Calculated properties

Cd1 Ge2 Mg1 P4 (I4̄, no. 82) was studied in PBEsol+D3(BJ) (remark: doubtful: it includes the strain energy of another functional's geometry), where its E_mix (ref. MgGeP₂ and CdGeP₂, both I4̄2d) equals -1.134 meV/atom.